Computed values

According to r2SCAN meta-GGA, Cu2SeS [I-42d] has an average atomic basin volume of copper from Bader analysis of 13.3 Å3, an average atomic basin volume of selenium from Bader analysis of 25.6 Å3 and an average atomic basin volume of sulfur from Bader analysis of 22.4 Å3.
At the r2SCAN+U level, NiPdTeO6 [P4_2nm, No. 102] shows an average atomic basin volume of nickel from Bader analysis of 8.2 Å3, an average atomic basin volume of palladium from Bader analysis of 10.9 Å3, an average atomic basin volume of tellurium from Bader analysis of 8.9 Å3 and an average atomic basin volume of oxygen from Bader analysis of 11.4 Å3.
At the r2SCAN meta-GGA level, Fe4Ir2InSi [P-4m2, No. 115] shows an average atomic basin volume of iron from Bader analysis of 11.0 Å3, an average atomic basin volume of iridium from Bader analysis of 19.5 Å3, an average atomic basin volume of indium from Bader analysis of 14.5 Å3 and an average atomic basin volume of silicon from Bader analysis of 10.4 Å3.
At the r2SCAN+rVV10 level, WMoSe4 [P-3m1, No. 164] shows an average atomic basin volume of tungsten from Bader analysis of 14.2 Å3, an average atomic basin volume of molybdenum from Bader analysis of 13.8 Å3 and an average atomic basin volume of selenium from Bader analysis of 24.0 Å3.
At the r2SCAN meta-GGA level, La8Ru2In [C2/m, No. 12] shows an average atomic basin volume of lanthanum from Bader analysis of 29.8 Å3, an average atomic basin volume of ruthenium from Bader analysis of 32.0 Å3 and an average atomic basin volume of indium from Bader analysis of 47.0 Å3.
At the r2SCAN+rVV10 level, C12H11NO4 [P-1] shows an average atomic basin volume of carbon from Bader analysis of 8.8 Å3, an average atomic basin volume of hydrogen from Bader analysis of 6.4 Å3, an average atomic basin volume of oxygen from Bader analysis of 16.6 Å3 and an average atomic basin volume of nitrogen from Bader analysis of 10.9 Å3.
At the r2SCAN meta-GGA level, chalcopyrite copper thiogallate shows an average atomic basin volume of copper from Bader analysis of 13.8 Å3, an average atomic basin volume of gallium from Bader analysis of 12.5 Å3 and an average atomic basin volume of sulfur from Bader analysis of 24.1 Å3.
At the r2SCAN meta-GGA level, Y2Sc4Ge3O2 [I4/mmm, No. 139] shows an average atomic basin volume of yttrium from Bader analysis of 16.8 Å3, an average atomic basin volume of scandium from Bader analysis of 11.1 Å3, an average atomic basin volume of germanium from Bader analysis of 34.4 Å3 and an average atomic basin volume of oxygen from Bader analysis of 13.1 Å3.
At the r2SCAN meta-GGA level, ThZnPN [R-3m] shows an average atomic basin volume of thorium from Bader analysis of 19.8 Å3, an average atomic basin volume of zinc from Bader analysis of 13.6 Å3, an average atomic basin volume of phosphorus from Bader analysis of 24.5 Å3 and an average atomic basin volume of nitrogen from Bader analysis of 15.1 Å3.
At the r2SCAN+U+rVV10 level, NiMn2O6 [C2/m, No. 12] shows an average atomic basin volume of nickel from Bader analysis of 6.8 Å3, an average atomic basin volume of manganese from Bader analysis of 6.8 Å3 and an average atomic basin volume of oxygen from Bader analysis of 11.9 Å3.
At the r2SCAN+U level, CoMnAlO4 [P4_122, No. 91] shows an average atomic basin volume of cobalt from Bader analysis of 7.5 Å3, an average atomic basin volume of manganese from Bader analysis of 11.2 Å3, an average atomic basin volume of aluminum from Bader analysis of 3.2 Å3 and an average atomic basin volume of oxygen from Bader analysis of 11.7 Å3.
According to r2SCAN meta-GGA, Mg4TaRh5 [P4/mmm, No. 123] has an average atomic basin volume of magnesium from Bader analysis of 5.2 Å3, an average atomic basin volume of tantalum from Bader analysis of 12.8 Å3 and an average atomic basin volume of rhodium from Bader analysis of 23.5 Å3.